ωB97X-D3(BJ) run on gaseous SiFClBr2⁺, doublet, cation of: dibromochlorofluorosilane finished: angle subtended at Si by Cl and F = 115 °